formula, symmetry, case, theory, remark, electron effective mass [m_e]
rhombohedral AlFe₂BiO₆, "R3, no. 146", -1.6% biaxial strain in the (0001) plane, DFT (PBE), -, 1.75
LiInS2, I-42d, on the lattice of LiInSe2, DFT (PBEsol), -, 0.29
trigonal MgPbLi₂P₂O₈, "P-3, no. 147", +0.8% uniaxial strain along [11-20], DFT-LDA, doubtful, 0.71
PbSi2N4, P21/m, -, GFN1-xTB (tight binding), -, 0.62
monoclinic LuYMg₈Rb₂Sb₈, "C2/m, no. 12", -1% biaxial strain in the (001) plane, revPBE, doubtful: the gap is so narrow that the bands may be inverted, 0.26
monoclinic LiKH₂Te₂, "Pm, no. 6", +1.6% uniaxial strain along [001], optB88-vdW, -, 0.51
MgCdTe2, P3m1, at 2 GPa, optB88-vdW, -, 0.12
orthorhombic TiBaTe₂H₂, "Pmm2, no. 25", -, DFT (PBE), doubtful: the gap is so narrow that the bands may be inverted, 0.61